We ran DFT (r2SCAN) on Fr2Rb2Ag4Te3Se in Cm and found that its hole mass (harmonic mean over directions) is 0.195 m_e, its highest zone-centre vibration of the computed cell is 150.8 cm⁻¹ and its energy of mixing from FrRbAg2Te2 and FrRbAg2Se2 in the P-3m1 structure is 6.312 meV/atom.

When ScTaO₄ in I4₁md, no. 109 is calculated with TASK, the hole mass (harmonic mean over directions) is 2.153 m_e.

We ran HLE17 on ZnHfN2 in I-42d (remark: doubtful) and found that its hole mass (harmonic mean over directions) is 1.254 m_e.

We ran WC on K2Li2SnSe4 in C2/m (remark: doubtful) and found that its hole mass (harmonic mean over directions) is 0.512 m_e.

When AgTlS in P4/nmm, no. 129 is calculated with rev-vdW-DF2, the hole mass (harmonic mean over directions) is 0.694 m_e, the shear modulus (Hill average) is 5.69 GPa, the Young's modulus (Hill average) is 16.21 GPa, the elastic constant C11 is 54.77 GPa and the elastic constant C12 is 26.10 GPa.

We ran BLYP on RbCdIrI₂Br₂Cl₂ in P1, no. 1 and found that its hole mass (harmonic mean over directions) is 2.455 m_e.

We ran DFT-LDA on GeHfO₃ in R3m, no. 160 and found that its hole mass (harmonic mean over directions) is 1.329 m_e.

When Cd6ZnTe7 in R3m is calculated with DFT (r2SCAN), the hole mass (harmonic mean over directions) is 0.227 m_e.

We ran DFT (r2SCAN) on Li2NaInCl6 in R3 (remark: doubtful) and found that its hole mass (harmonic mean over directions) is 2.658 m_e.

We ran DFT (r2SCAN) on BaSnTe₂ in R-3m, no. 166 (remark: doubtful) and found that its hole mass (harmonic mean over directions) is 0.360 m_e.

We ran mBJ on GaAlN₂ in R3m, no. 160 and found that its hole mass (harmonic mean over directions) is 0.703 m_e.

When Cd₂Be₄S₃Se₃ in P3m1, no. 156 is calculated with PBEsol+D3(BJ), the hole mass (harmonic mean over directions) is 0.594 m_e.

When CsNaS in P-6m2, no. 187 is calculated with AM05, the hole mass (harmonic mean over directions) is 0.823 m_e.

We ran MS1 on CsRbTe in F-43m (remark: doubtful) and found that its hole mass (harmonic mean over directions) is 2.458 m_e.

We ran DFT (r2SCAN) on CsK₂Rb₂F₅ in C2/m, no. 12 (remark: doubtful) and found that its hole mass (harmonic mean over directions) is 4.684 m_e.

When Ca₃SbCl₃ in Pm-3m, no. 221 is calculated with MGGAC, the hole mass (harmonic mean over directions) is 0.469 m_e.